Computed values

NbPd12In3 (space group P4/mmm)
functional: DFT (r2SCAN)
bare intraband plasma frequency ħω_p: 3.38 eV
lowest of the three principal unscreened plasma energies: 2.16 eV
quasi-static Q_LSPR (−ε1/ε2) at 633 nm: 0.31
fraction of incident sunlight absorbed by an opaque specimen: 37 %
luminous transmittance of a 10 nm thick film: 17 %
hyperbolic bandwidth: 0.00 eV

Ru2HoP2 (space group I4/mmm, no. 139)
functional: DFT (r2SCAN)
bare intraband plasma frequency ħω_p: 4.39 eV
lowest of the three principal unscreened plasma energies: 3.80 eV
lowest volume plasmon energy Ep: 20.93 eV
fraction of incident sunlight absorbed by an opaque specimen: 48 %
luminous transmittance of a 10 nm thick film: 32 %
hyperbolic bandwidth: 0.00 eV

Ga2PtNiLa (space group P4/nmm, no. 129)
functional: DFT (r2SCAN)
bare intraband plasma frequency ħω_p: 4.24 eV
lowest of the three principal unscreened plasma energies: 2.66 eV
lowest volume plasmon energy Ep: 13.45 eV
quasi-static Q_LSPR (−ε1/ε2) at 633 nm: 0.41
fraction of incident sunlight absorbed by an opaque specimen: 38 %
luminous transmittance of a 10 nm thick film: 32 %

SnGa3Rh2Ca2 (space group Cm, no. 8)
functional: DFT (r2SCAN)
bare intraband plasma frequency ħω_p: 4.69 eV
lowest of the three principal unscreened plasma energies: 3.41 eV
lowest volume plasmon energy Ep: 13.57 eV
quasi-static Q_LSPR (−ε1/ε2) at 633 nm: 0.39
fraction of incident sunlight absorbed by an opaque specimen: 40 %
luminous transmittance of a 10 nm thick film: 38 %

AlGaCo (space group Pnma, no. 62)
functional: DFT (r2SCAN)
bare intraband plasma frequency ħω_p: 3.64 eV
lowest of the three principal unscreened plasma energies: 2.87 eV
lowest volume plasmon energy Ep: 16.98 eV
fraction of incident sunlight absorbed by an opaque specimen: 50 %
luminous transmittance of a 10 nm thick film: 40 %
hyperbolic bandwidth: 0.00 eV

AlAg2Sr (space group R-3m, no. 166)
functional: DFT (r2SCAN)
bare intraband plasma frequency ħω_p: 6.03 eV
lowest of the three principal unscreened plasma energies: 3.06 eV
lowest volume plasmon energy Ep: 3.18 eV
width Δ(ħω) of the transparency band above the plasmon: 0.00 eV
quasi-static Q_LSPR (−ε1/ε2) at 633 nm: 1.6
fraction of incident sunlight absorbed by an opaque specimen: 30 %

AlZnAgLa (space group F-43m, no. 216)
functional: DFT (r2SCAN)
bare intraband plasma frequency ħω_p: 5.41 eV
lowest volume plasmon energy Ep: 12.76 eV
onset of interband transitions: 0.43 eV
quasi-static Q_LSPR (−ε1/ε2) at 633 nm: 0.65
fraction of incident sunlight absorbed by an opaque specimen: 38 %
luminous transmittance of a 10 nm thick film: 27 %

Pt3PdNb2 (space group Pmm2, no. 25)
functional: DFT (r2SCAN)
bare intraband plasma frequency ħω_p: 6.14 eV
lowest of the three principal unscreened plasma energies: 3.62 eV
lowest volume plasmon energy Ep: 12.31 eV
fraction of incident sunlight absorbed by an opaque specimen: 40 %
luminous transmittance of a 10 nm thick film: 18 %
hyperbolic bandwidth: 0.00 eV

ThAs (space group Pm-3m)
functional: DFT (r2SCAN)
bare intraband plasma frequency ħω_p: 4.20 eV
lowest volume plasmon energy Ep: 9.61 eV
fraction of incident sunlight absorbed by an opaque specimen: 55 %
luminous transmittance of a 10 nm thick film: 31 %
average interband contribution to Im(ε) in the 800–2500 nm range: 12

Mg8Ga2Si (space group C2/m)
functional: DFT (r2SCAN)
bare intraband plasma frequency ħω_p: 5.23 eV
lowest of the three principal unscreened plasma energies: 4.94 eV
lowest volume plasmon energy Ep: 12.55 eV
quasi-static Q_LSPR (−ε1/ε2) at 633 nm: 0.29
fraction of incident sunlight absorbed by an opaque specimen: 31 %
luminous transmittance of a 10 nm thick film: 10 %

Sn2Rh4Ca3 (space group C2/m, no. 12)
functional: DFT (r2SCAN)
bare intraband plasma frequency ħω_p: 3.51 eV
lowest of the three principal unscreened plasma energies: 2.26 eV
lowest volume plasmon energy Ep: 11.03 eV
quasi-static Q_LSPR (−ε1/ε2) at 633 nm: 0.20
fraction of incident sunlight absorbed by an opaque specimen: 44 %
luminous transmittance of a 10 nm thick film: 33 %

Zr3HfC3N (space group R3m, no. 160)
functional: DFT (r2SCAN)
bare intraband plasma frequency ħω_p: 4.47 eV
lowest of the three principal unscreened plasma energies: 3.41 eV
lowest volume plasmon energy Ep: 16.32 eV
fraction of incident sunlight absorbed by an opaque specimen: 56 %
luminous transmittance of a 10 nm thick film: 40 %
hyperbolic bandwidth: 0.00 eV

Y2PdAu (space group P21/m)
functional: DFT (r2SCAN)
bare intraband plasma frequency ħω_p: 3.95 eV
lowest of the three principal unscreened plasma energies: 3.15 eV
lowest volume plasmon energy Ep: 11.99 eV
quasi-static Q_LSPR (−ε1/ε2) at 633 nm: 0.54
fraction of incident sunlight absorbed by an opaque specimen: 39 %
luminous transmittance of a 10 nm thick film: 39 %

Y8CTe4S3 (space group R-3m, no. 166)
functional: DFT (r2SCAN)
bare intraband plasma frequency ħω_p: 2.25 eV
lowest of the three principal unscreened plasma energies: 1.51 eV
lowest volume plasmon energy Ep: 16.57 eV
fraction of incident sunlight absorbed by an opaque specimen: 58 %
luminous transmittance of a 10 nm thick film: 47 %
hyperbolic bandwidth: 0.00 eV

Rh2YP2 (space group P4/nmm, no. 129)
functional: DFT (r2SCAN)
bare intraband plasma frequency ħω_p: 3.62 eV
lowest of the three principal unscreened plasma energies: 2.85 eV
lowest volume plasmon energy Ep: 19.47 eV
fraction of incident sunlight absorbed by an opaque specimen: 49 %
luminous transmittance of a 10 nm thick film: 30 %
hyperbolic bandwidth: 0.00 eV

LaScCu2 (space group R-3m)
functional: DFT (r2SCAN)
bare intraband plasma frequency ħω_p: 2.69 eV
lowest volume plasmon energy Ep: 11.83 eV
quasi-static Q_LSPR (−ε1/ε2) at 633 nm: 0.31
fraction of incident sunlight absorbed by an opaque specimen: 43 %
luminous transmittance of a 10 nm thick film: 30 %
hyperbolic bandwidth: 0.00 eV